Compound, Space group, Theory, Result
Sc2Ni3B6, "Cmmm, No. 65", r²SCAN, states at the Fermi level 0.40 per eV per atom
Y2Mg2Ni15, R-3m, r²SCAN, states at the Fermi level per eV per atom of its element (Y 4d) 0.33; states at the Fermi level per eV per atom of its element (Ni 3d) 0.86
CaLa5Ir4, "C2/m, No. 12", r²SCAN, plasma frequency 2.66 eV; rms Fermi velocity 4.01 ×10⁵ m/s; resistivity times mean free path 29.3 ×10⁻¹⁶ Ω m²; lowest plasma frequency 2.27 eV; highest plasma frequency 3.15 eV; resistivity times mean free path along best axis 21.1 ×10⁻¹⁶ Ω m²
La2Pt4GaSb3, "P-4m2, No. 115", r²SCAN, mean Bader basin volume (La) 22.5 Å³; mean Bader basin volume (Pt) 24.1 Å³; mean Bader basin volume (Ga) 15.4 Å³; mean Bader basin volume (Sb) 21.0 Å³
Sc3RhIr2Sn3, "P-62m, No. 189", r²SCAN, bulk modulus 137 GPa
C14H12F12I2N2, "P-1, No. 2", r²SCAN+rVV10, energy above hull 325 meV/atom; cohesive energy 4.44 eV/atom; density 2.39 g/cm³; formation energy with spin-orbit coupling -0.655 eV/atom
LiCuNp2O2Se2, "P-4m2, No. 115", r²SCAN, mean electron mass 3.20 m_e
CaInF5, "Immm, No. 71", r²SCAN + spin-orbit coupling, valence spin splitting 0.00 meV; valence spin splitting coefficient α 0.00 eV Å; conduction spin splitting 0.00 meV; conduction spin splitting coefficient α 0.00 eV Å
Nb2WO7F, "Cmmm, No. 65", r²SCAN+U, states at the Fermi level per eV per atom of its element (Nb 4d) 0.57; states at the Fermi level per eV per atom of its element (W 5d) 0.41; states at the Fermi level per eV per atom of its element (O 2p) 0.033; states at the Fermi level per eV per atom of its element (F 2p) 0.009
Sr2CmRuO6, "P21/c, No. 14", r²SCAN, "sizes of spin moments (with spin-orbit coupling, Cm) 5.95 μB; sizes of spin moments (with spin-orbit coupling, Ru) 1.51 μB; net spin moment (with spin-orbit coupling) 3.83 μB per formula unit"
FrFeVF6, "Imma, No. 74", r²SCAN+U, mean Bader basin volume (Fr) 41.6 Å³; mean Bader basin volume (Fe) 9.6 Å³; mean Bader basin volume (V) 7.8 Å³; mean Bader basin volume (F) 14.7 Å³
La3Fe, "P-1, No. 2", r²SCAN, energy of formation 0.18 eV/atom
C4H4ClN3, "P21/c, No. 14", r²SCAN+rVV10, electron mass (at 5° from c) 2.6 m_e; electron mass (along b) 5.1 m_e; electron mass (at 5° from the normal to the bc plane) 13 m_e
ScZr2InC, P4/mmm, r²SCAN, quadrupole coupling size (Zr) 104 MHz; highest NQR line (Zr) 30.9 MHz; field gradient Vzz (In) -0.85 ×10²¹ V/m²; field gradient's asymmetry (In) 0.00; quadrupole coupling size (In) 15.9 MHz; highest NQR line (In) 2.65 MHz
ScZr2Ni4Ge2Si2, "Immm, No. 71", r²SCAN, states at the Fermi level 0.57 per eV per atom
LaFe4B, "P6/mmm, No. 191", r²SCAN, mean Bader charge (La) 1.32 e; mean Bader charge (Fe) -0.10 e; mean Bader charge (B) -0.90 e
Cu2HgSnS4, "I-42m, No. 121", r²SCAN, mean Bader charge (Cu) 0.55 e; mean Bader charge (Hg) 0.56 e; mean Bader charge (Sn) 1.51 e; mean Bader charge (S) -0.79 e
CsSn2VF8, "P-1, No. 2", r²SCAN+U, mean Bader basin volume (Cs) 36.0 Å³; mean Bader basin volume (Sn) 23.6 Å³; mean Bader basin volume (V) 8.0 Å³; mean Bader basin volume (F) 15.5 Å³
C15H23NO, "C2, No. 5", r²SCAN+rVV10, elastic constant (C44) 4.7 GPa; elastic constant (C55) 5.1 GPa; elastic constant (C66) 4.7 GPa; elastic constant (C15) 0.0 GPa; elastic constant (C25) 0.2 GPa; elastic constant (C35) -0.7 GPa
CsRbVS3, "C2/m, No. 12", r²SCAN+rVV10, energy above hull 0.0 meV/atom; cohesive energy 4.05 eV/atom; density 3.26 g/cm³
LaHfCuAs3, P21/m, r²SCAN, energy of formation -1.02 eV/atom
Ce3MnAlS7, "P63, No. 173", r²SCAN shifted to the HSE06 gap, onset of direct absorption at 1 per μm 3.11 eV; calculated onset above band gap 0.07 eV; onset of direct absorption at 10 per μm 3.90 eV; direct absorption at 589 nm 0.00 per μm; efficiency of an ideal solar cell 0.5 μm thick by direct absorption 2.5 %
LaYbAl3O7, "P21, No. 4", r²SCAN, calculated band gap 0.00 eV
Y2MgS3, I4/mmm, r²SCAN, mean Bader basin volume (Y) 15.2 Å³; mean Bader basin volume (Mg) 6.0 Å³; mean Bader basin volume (S) 28.2 Å³
Ba4Sb6O19, "I23, No. 197", HSE06, calculated band gap 2.78 eV
YNiB4, Cmmm, r²SCAN, mean interband ε2 from 800 to 2500 nm 22
Sr2Au5Ge, "I4mm, No. 107", r²SCAN, mean Bader basin volume (Sr) 20.1 Å³; mean Bader basin volume (Au) 29.3 Å³; mean Bader basin volume (Ge) 16.6 Å³
Cs4Au2O, "C2/m, No. 12", r²SCAN, mean electron mass 0.51 m_e
YRh4Ge6, "I-42m, No. 121", r²SCAN, states at the Fermi level 0.30 per eV per atom
Mg2RhAl, "P4mm, No. 99", r²SCAN, mean Bader charge (Mg) 1.20 e; mean Bader charge (Rh) -2.84 e; mean Bader charge (Al) 0.44 e
La2Zn3Al5, "Ibam, No. 72", r²SCAN, elastic constant (C44) 57.1 GPa; elastic constant (C55) 64.3 GPa; elastic constant (C66) 64.5 GPa
C5H2AgN5, Pna21, r²SCAN+rVV10 shifted to the HSE06 gap, refractive index at long wavelengths 2.02; electronic permittivity 4.06; refractive index at 589 nm 2.13; birefringence at long wavelengths 0.374; birefringence at 589 nm 0.397; Abbe number 9.9